Calculated properties

## baddeleyite-type HfO2, substitutional Rh on the Hf site, charge +1, spin 1, about C1 symmetry, nucleus: O with 1 Rh at 1.84 Å and 2 Hf at 2.31 to 2.33 Å, 1.84 Å from the atom with the most spin
HSE06 results
remark: the sign means little, as η is near 1
electric quadrupole interaction constant eQV_zz/h of O-17: 4.00 MHz
asymmetry parameter of the electric-field-gradient (EFG) tensor: 0.93

## hafnium zirconium oxide (HfZrO4) (#7), substitutional S on the O site, polar orthorhombic phase, Hf and Zr in alternate (001) planes, charge +3, spin 1/2, on the O site with 2 Hf and 1 Zr at a mean 2.11 Å, about C1 symmetry, nucleus: O with 2 Hf at 2.11 to 2.43 Å and 2 Zr at 2.24 to 2.27 Å, 2.54 Å from the atom with the most spin
r2SCAN on HSE06 geometries results
remark: this charge is never the stable one
electric quadrupole interaction constant eQV_zz/h of O-17: -1.19 MHz
N↑ − N↓ in the atom's Voronoi cell: 0.025 electrons

## α-Al2O3 (#167), substitutional vanadium on the Al site, charge -1, spin 3/2, about C3 symmetry, nucleus: O with 3 Al at 1.81 to 1.96 Å and 1 V at 2.08 Å, 2.08 Å from the atom with the most spin, mean of 3 alike
r2SCAN on HSE06 geometries results
electric quadrupole interaction constant eQV_zz/h of O-17: 2.38 MHz
N↑ − N↓ in the atom's Voronoi cell: 0.037 electrons

## anatase TiO2 (I41/amd), vanadium (V, which isn't a vacancy) on Ti's site, charge -1, spin 1, about C2v symmetry, nucleus: O with 1 V at 1.93 Å and 2 Ti at 1.94 to 1.95 Å, 1.93 Å from the atom with the most spin
r2SCAN on HSE06 geometries results
electric quadrupole interaction constant eQV_zz/h of O-17: -0.45 MHz
N↑ − N↓ in the atom's Voronoi cell: -0.011 electrons

## ZrSiO4 (I41/amd), interstitial H next to interstitial H, charge +1, spin 1/2, about C1 symmetry, nucleus: O with 1 Si at 1.61 Å and 2 Zr at 2.16 to 2.21 Å, 2.16 Å from the atom with the most spin
r2SCAN on HSE06 geometries results
remark: this charge is never the stable one; the sign means little, as η is near 1
electric quadrupole interaction constant eQV_zz/h of O-17: -2.59 MHz

## alpha-quartz SiO2 (#154), pair made of substitutional Hf on the Si site and substitutional Zr on the Si site, charge -1, spin 1/2, about C1 symmetry, nucleus: O with 2 Si at 1.61 to 1.62 Å, 3.58 Å from the atom with the most spin
r2SCAN on HSE06 geometries results
remark: a lower, rearranged state exists
electric quadrupole interaction constant eQV_zz/h of O-17: -5.03 MHz
N↑ − N↓ in the atom's Voronoi cell: 0.028 electrons

## bixbyite Y2O3, pair made of substitutional Ca on the Y site and substitutional Hf on the Y site, charge +1, spin 1/2, on the Y site with 6 O at a mean 2.28 Å and the Y site with 6 O at a mean 2.28 Å, about C1 symmetry, nucleus: O with 3 Y at 2.24 to 2.29 Å and 1 Ca at 2.35 Å, 2.95 Å from the atom with the most spin
r2SCAN on HSE06 geometries results
electric quadrupole interaction constant eQV_zz/h of O-17: 0.99 MHz
N↑ − N↓ in the atom's Voronoi cell: 0.041 electrons

## monoclinic Ga2O3, substitutional Ag on the Ga site, charge 0, spin 1, on the Ga site with 6 O at a mean 2.00 Å, about Cs symmetry, nucleus: O with 3 Ga at 1.86 to 2.05 Å and 1 Ag at 2.18 Å, 2.18 Å from the atom with the most spin, mean of 2 alike
r2SCAN on HSE06 geometries results
electric quadrupole interaction constant eQV_zz/h of O-17: -2.12 MHz
N↑ − N↓ in the atom's Voronoi cell: 0.154 electrons